Calculated properties

SnCO4 (space group Cc), +1% biaxial strain in the (001) plane / HSE06@PBE / calculated direct gap E_g,dir: 4.233 eV
V2S3Se (space group P3m1) / r²SCAN / density of electronic states g(E) within roughly 0.2 eV on either side of the Fermi level: 0.173 states/eV per atom / spin polarisation near the Fermi level: -39.28 % / highest spin moment of any atom: 0.977 μB
Mo3Ti (space group R-3m, #166) / GGA-PBEsol / volume per atom: 15.3 Å³/atom
ZnMgO2 (space group P3m1, #156), 17% unlike-species pairs, P3m1 ordering / GGA-PBEsol / E_form: -2.10 eV atom⁻¹